Calculated properties

[r²SCAN+rVV10//rev-vdW-DF2] atomic H adsorbed on Mo(321) precovered with 9.0 Cl per nm², 1.11 nm² cell (remark: the same calculation in rev-vdW-DF2 missed its lab check on clean surfaces): formation energy w.r.t. H2 gas = -0.53 eV, adsorption energy difference from the bare surface (positive if weaker) = 0.36 eV
[DFT (r2SCAN)] Pca2₁ HfO2 with 6.25% Ce on the cation sites, Hf30Ce2O64 SQS (one configuration), (111) film strained biaxially by +1%, collective polarization reversal with role reversal of polar and spacer layers (remark: not checked against measurements; another path to the same state is lower): ferroelectric switching barrier = 50.1 meV per formula unit
[rev-vdW-DF2] CH2C(C)CCCH* dissociation into CH2C(C)C* and CHC* on Ru(10-15) (remark: this method missed its lab check): barrier height from the adsorbed reactant to the transition state = 1.01 eV
[r²SCAN on HSE06 geometries] zinc-blende SiGe (F-43m), B on Ge's site next to a vacancy of Si, an ordered alloy, charge -1, spin 1, about C3v symmetry, nucleus: Ge with 4 Si at 2.40 to 2.41 Å, 4.08 Å from the atom with the most spin, mean of 3 alike (remark: the ground state is unsure): N↑ − N↓ in the atom's Voronoi cell = 0.026 electrons
[r²SCAN molecular dynamics] bare Pt(111), one impact of a neutral 14.3 eV Xe atom, incident at 45° from the normal, on a line that passes 1.34 Å from Pt at the top and 1.03 Å from Pt at the top, slab at 0 K (remark: not checked against measurements; one trajectory, not a mean): N_broken (slab bonds, final) = 0.00
[PBEsol (partly with r²SCAN force constants) + T-matrix and Boltzmann transport] 4H-SiC (P63mc), Gd on Si's site, 4H polytype, quasi-cubic (k) Si site, charge -1, no free-carrier scattering, averaged over directions (remark: the same calculation in r2SCAN missed its lab check on dopants that give free carriers; the defect's scattering is probably a little low; rough, as it's largely extrapolated to long waves; from a small supercell, whose images affect the defect strongly): κL at 300 K with 1 × 10²¹ defects/cm³ = 34.7 W/m·K
[a collision-limit estimate on PBE0-D3(BJ)] the gas-phase reaction TaF4(NEt2) → TaF3(NEt2) + F (remark: not checked against measurements): upper bound on log10(k∞/s⁻¹) at 200 °C = -45.0, upper bound on log10(k∞/s⁻¹) at 300 °C = -34.0, upper bound on log10(k∞/s⁻¹) at 400 °C = -26.3
[r²SCAN+rVV10] antipolar orthorhombic ZrO2 (space group Pbca) with substitutional molybdenum at 6.25% of cation sites and charge-compensating vacancies at 3.12% of cation sites, zero external stress, random alloy modelled by one Zr29Mo2O64 SQS (remark: not checked against measurements): calculated band gap Eg (counting any defect levels) = 2.35 eV